Calculated properties

B2Ti [P6/mmm, hexagonal], migration of the O interstitial, in the fastest direction, within the (001) plane, under 1 bar of O2, as if the solution stayed dilute and no compound formed
functional: r2SCAN+rVV10 + harmonic transition-state theory on rescaled r2SCAN geometries and vibrations
remark: not checked against measurements
log10 of the permeability in atoms/(m s) (100 °C): -25.4
log10 of the permeability in atoms/(m s) (400 °C): -6.4
log10 of the permeability in atoms/(m s) (800 °C): 2.5

TiSi2 [Cmcm], F migration by the interstitial mechanism, in the fastest direction, along [001], under 1 bar each of HF and H2, as if the solution stayed dilute and no compound formed
functional: RPBE + harmonic transition-state theory on rescaled r2SCAN geometries and vibrations
remark: not checked against measurements
log10 of the permeability in atoms/(m s) (100 °C): -33.3
log10 of the permeability in atoms/(m s) (400 °C): -10.7
log10 of the permeability in atoms/(m s) (800 °C): -0.1

NiSi [Pnma, orthorhombic], migration of the Cl interstitial, at rest Cl takes a site of Si and pushes that atom out, in the fastest direction, along [010], under 1 bar each of HCl and H2, as if the solution stayed dilute and no compound formed
functional: PBEsol + harmonic transition-state theory on rescaled r2SCAN geometries and vibrations
remark: not checked against measurements; the small cell strains the interstitial, raising its energy; the small cell strains the saddle, raising its energy; one saddle of the network is mostly a move of host atoms, with an assumed prefactor; an unconverged hop may be higher; a lower path may have been missed; reaching this path from the most stable site may cost more
log10 of the permeability in atoms/(m s) (100 °C): -75.7
log10 of the permeability in atoms/(m s) (400 °C): -34.3
log10 of the permeability in atoms/(m s) (800 °C): -15.1

Al3Ni2 [P-3m1, trigonal], migration of the O interstitial, in the fastest direction, within the (001) plane, under 1 bar of O2, as if the solution stayed dilute and no compound formed
functional: r2SCAN+rVV10 + harmonic transition-state theory on rescaled r2SCAN geometries and vibrations
remark: not checked against measurements; a lower path may have been missed; reaching this path from the most stable site may cost more; beyond the dilute limit, so only a formal value
log10 of the permeability in atoms/(m s) (100 °C): 41.2
log10 of the permeability in atoms/(m s) (400 °C): 30.5
log10 of the permeability in atoms/(m s) (800 °C): 25.7